DFT results

At the transition-state theory on r²SCAN+rVV10 (no better than guessing on published processes) level, the initial uptake of bis(cyclopentadienyl)ruthenium after the inhibitor acetic acid (100 Pa; a full layer wherever it stays) on pristine Ru(0001) compared to a-SiO2 with a surface OH density of 4.1 per nm² (precursor partial pressure 10 Pa) (remark: this method missed its lab check on sticking probabilities; first steps on ideal surfaces, not a film's selectivity; one patch of a glass that a learned potential made; the slab has a lower form; this approach missed its lab check on selectivity; uptake on Ru(0001) may be too low; uptake on SiO2 may be too high) shows a log10 of the uptake rate ratio of Ru(0001) to SiO2 at 150 °C of -35.5 and a log10 of the uptake rate ratio of Ru(0001) to SiO2 at 250 °C of -28.6.